r²SCAN run on orthorhombic CrSe₃Tb (space group No. 62) (remark: 4f moments left out; the magnetic order is undecided) finished: net magnetic moment μ = 0.00 μB/atom
r²SCAN run on rhombohedral AuC₂N₂Na (space group No. 166) finished: net magnetic moment μ = 0.00 μB/atom
r²SCAN run on orthorhombic AgRbSe (space group No. 63) finished: net magnetic moment μ = 0.00 μB/atom
r²SCAN run on tetragonal ordered MnGa₀.₅Al₀.₅ (space group No. 139) finished: net magnetic moment μ = 0.00 μB/atom
r2SCAN+rVV10 run on antiperovskite La3InN (space group Pm-3m) finished: net magnetic moment μ = 0.00 μB/atom
r2SCAN+rVV10 run on tetragonal CdKPS₄ (space group No. 82) finished: net magnetic moment μ = 0.00 μB/atom
r²SCAN run on GaBO2Te (space group C2) finished: net magnetic moment μ = 0.00 μB/atom
r²SCAN run on monoclinic Ac₂NiPd (space group No. 12) finished: net magnetic moment μ = 0.00 μB/atom